DFT (r2SCAN) run on BiIn7 (I4/mmm) finished: formation energy per atom = 0.03 eV/atom
DFT (r2SCAN) run on TlV(SeO4)2 (C2/m) finished: formation energy per atom = -1.17 eV/atom
DFT (r2SCAN) run on Sc2CBi (R-3m) finished: formation energy per atom = -0.77 eV/atom
r2SCAN+rVV10 run on KBiZn2Cl8 (R-3) finished: formation energy per atom = -1.49 eV/atom
r2SCAN+rVV10 run on Cl7KSb2 (P-1) finished: formation energy per atom = -1.35 eV/atom
r2SCAN+rVV10 run on Co2La6N (C2/m) finished: formation energy per atom = -0.29 eV/atom
DFT (r2SCAN) run on CsCl-type RhTi finished: formation energy per atom = -0.77 eV/atom; vs experiment: RhTi (phase not stated): formation enthalpy = -143 kJ/mol (calorimetry at 1400 K, high-temperature mixing calorimetry)
DFT (r2SCAN) run on WAl2 (Cmcm) finished: formation energy per atom = -0.13 eV/atom
r2SCAN+rVV10 run on RbBa4Sb3O (I4/mcm) finished: formation energy per atom = -1.57 eV/atom
DFT (r2SCAN) run on Ba4O12Ru3Ta (R-3m) finished: formation energy per atom = -2.42 eV/atom
DFT (r2SCAN) run on YAu (Pnma) finished: formation energy per atom = -0.95 eV/atom
DFT (r2SCAN) run on Rh3GaAl2 (P4/mmm) finished: formation energy per atom = -1.02 eV/atom
DFT (r2SCAN) run on AsSc8Se3Te4 (R-3m) finished: formation energy per atom = -1.55 eV/atom
DFT (r2SCAN) run on Cs2TeO4 (Pnma) finished: formation energy per atom = -1.53 eV/atom
r2SCAN+rVV10 run on BiIPb2 (R-3m) finished: formation energy per atom = -0.26 eV/atom
r2SCAN+rVV10 run on HgKSe2Tl (Pccm) finished: formation energy per atom = -0.56 eV/atom
DFT (r2SCAN) run on Mg3P2Rh5 (P4/mbm) finished: formation energy per atom = -0.74 eV/atom
DFT (r2SCAN) run on Mg2Rh3Sn2 (R-3m) finished: formation energy per atom = -0.54 eV/atom
DFT (r2SCAN) run on GeO5PdSr (C2/c) finished: formation energy per atom = -1.71 eV/atom
DFT (r2SCAN) run on Fe7Al3 (C2/m) finished: formation energy per atom = -0.17 eV/atom
r2SCAN+rVV10 run on EuI6LiRb2 (Fm-3m) finished: formation energy per atom = -1.49 eV/atom
r2SCAN+rVV10 run on La3MgN (Cmmm) finished: formation energy per atom = -0.70 eV/atom
DFT (r2SCAN) run on NbTi3 (I4/mmm) finished: formation energy per atom = 0.09 eV/atom
r2SCAN+rVV10 run on C14H10CuN2O11Sr (P-1) finished: formation energy per atom = -0.77 eV/atom
DFT (r2SCAN) run on In2NOTi4 (P-3m1) finished: formation energy per atom = -1.32 eV/atom
DFT (r2SCAN) run on ordered NaSe0.75S0.25 (P3m1) finished: formation energy per atom = -0.99 eV/atom
DFT (r2SCAN) run on CaSn5 (Immm) finished: formation energy per atom = -0.18 eV/atom
DFT (r2SCAN) run on Nb3Fe8Pt (R3m) finished: formation energy per atom = -0.10 eV/atom
DFT (r2SCAN) run on Ga3Sr2Zn (Cm) finished: formation energy per atom = -0.50 eV/atom
r2SCAN+rVV10 run on Na2PbSeTe (Cmcm) finished: formation energy per atom = -0.87 eV/atom
DFT (r2SCAN) run on InPd7Si2 (I4/mmm) finished: formation energy per atom = -0.63 eV/atom
DFT (r2SCAN) run on InPrRh (P-62m) finished: formation energy per atom = -0.77 eV/atom